Simulation summary

Compound	Space group	Case	Method	Remark	Result
4-atom Sb cluster on bare distorted cubic TaN(100)	-	best structure from the search, no reaction with the substrate	RPBE	the same calculation in r2SCAN+rVV10 missed its lab check; a soft, vacancy-free slab, unlike the real crystal	energy released per atom when isolated adatoms aggregate into the cluster (positive if exothermic) 0.50 eV; single-atom removal energy, referenced to an isolated adatom on the surface 0.78 eV
β-Ga2O3	C2/m	K on Ga's site, on the Ga site with 6 O neighbours at a mean 2.00 Å, net spin 0 μB at charge 0 and 1 μB at charge -1	DD-r2SCAN	one charge is never the lowest (negative U)	acceptor ionization energy (-/0) 2.06 eV; (-/0) charge transition level below the CBM 3.48 eV
(111)-oriented SrTiO3/CaZrO3 perovskite superlattice	-	(2,2) stacking, σ = 0, R3, pseudocubic setting, a ≤ b ≤ c	r2SCAN+rVV10	this method missed its lab check; the cell is polar, so this may be a frozen ferroelectric's response; omits the quantum motion that keeps real SrTiO3 non-polar	soft-mode frequency (E ∥ a) 192 cm^-1; soft-mode frequency along the c axis 192 cm^-1; Δε_soft/ε_ion along a 0.13; soft-mode share of the c-axis lattice permittivity 0.13
alpha-Al2O3	R-3c	Ca on Al's site next to La on Al's site, charge 0, spin 1/2, about C1 symmetry, nucleus: La with 10 O at 2.14 to 2.99 Å, part of the defect, 4.09 Å from the atom with the most spin	DD-PBE0 on HSE06 geometries	-	Voronoi spin population of the atom 0.030 electrons
h-boron nitride	-	Mg_B–Mg_B, at the measured lattice, charge -1, spin 1/2, about C1 symmetry, nucleus: N with 2 B at 1.40 Å and 1 Mg at 1.94 Å, 2.73 Å from the atom with the most spin	DD-PBE0 on HSE06 geometries	this charge is never the stable one	a_iso(¹⁴N) 13.7 MHz; nitrogen-14 anisotropic hyperfine parameter (A∥ − a)/2 2.83 MHz; C_Q(¹⁴N) -2.48 MHz; Voronoi spin population of the atom 0.049 electrons
germanium (100)-(2×1) with a single hydrogen on each dimer atom, after 6.3 H per nm² are replaced by bromine	-	1.28 nm² supercell	rev-vdW-DF2//r2SCAN+rVV10	r2SCAN+rVV10 missed its lab check on level shifts	vacuum-level shift ΔE_vac from the unmodified surface, with the slab-interior potential as reference 1.13 eV
rutile titanium dioxide	-	point defect Ag_Ti, charge -2, spin 1/2, about C2h symmetry, nucleus: Ag with 6 O at 2.10 to 2.30 Å, part of the defect and with the most spin	r2SCAN on HSE06 geometries	transition-metal guests' couplings missed their lab check; the orbital term is left out, and may be large	Fermi contact term a for ¹⁰⁷Ag 73.7 MHz; (A_∥ − A_iso)/2 for ¹⁰⁷Ag -30.0 MHz
a single Co adatom on Ru(0001) with Ge in a quarter of its top layer	-	-	PBEsol	the added element's arrangement is assumed	nearest-neighbour distance to Ru at the saddle point for the most facile hop 2.26 Å; elevation above the unadsorbed surface's outermost atom at the activated state of the easiest hop 1.52 Å; Bader charge in the transition state (TS) of the easiest hop 0.10 e; Hirshfeld spin moment (absolute value) of the diffusing adatom at the top of the lowest hopping barrier 1.70 μB
low-density amorphous InGaZnO4 (4.75 g/cm³)	-	Ga atom (bonded to 4 O; to 5 O without the defect; 3.23 Å from the defect) at two interstitial H from a split H2 (charge 0; as one H on metal and a hydroxyl; the metals nearest to either H are Zn at 1.6 Å, Ga at 2.5 Å, Zn at 2.5 Å, Ga at 3.2 Å and In at 3.7 Å)	r2SCAN	such values missed their lab check; a learned potential made the glass	⁷¹Ga C_Q -27.4 MHz; quadrupolar asymmetry 0.42
amorphous indium gallium zinc oxide with an atomic ratio of In:Ga:Zn = 1:3:6	-	Ga atom (bonded to 4 O; 3.60 Å from the defect) at an O vacancy (charge 0; the missing O was bonded to 1 Ga and 3 Zn; nearest metals Ga at 1.6 Å, Zn at 1.6 Å, Zn at 2.1 Å, Zn at 2.4 Å and Ga at 3.4 Å)	LAK on r2SCAN geometries	such values missed their lab check; a learned potential made the glass	⁷¹Ga C_Q 17.7 MHz
hydroxylated m-HfO2(001) surface at a bridging OH coverage of 7.6 nm⁻²	-	band of the bend of OH bonded to two Hf (mixed with the bend of OH bonded to three Hf; the 4th highest in wavenumber of 4 such; one mode per cell) at the reacting site after the step O-H* + HfCl4 → O-HfCl3* + HCl, 1.1 nm² surface cell	r2SCAN+rVV10	the product may have lower forms; less sure, as it couples to atoms that were held	relative contribution of the named vibration to the band 45 %
all-amorphous HfO2-on-InGaZn4O7 stack	-	O atom (bonded to 1 Zn at 1.99 Å and 3 In at 2.13 to 2.40 Å; 4.7 Å from the defect's centre; 4.4 Å into the amorphous InGaZn4O7 from the interface) at an O vacancy with added NH (charge 0; 1.2 Å into the amorphous InGaZn4O7 from the interface) in a stack	HSE06 ΔSCF	atoms' shifts narrowly missed their lab check; one small model of the interface	oxygen 1s binding energy minus its average over the interior of the amorphous InGaZn4O7 lacking the defect -0.06 eV